First-principles data

We ran r²SCAN on V4Os3Si (Im-3m, #229) and found that its energy of formation is -0.3 eV per atom.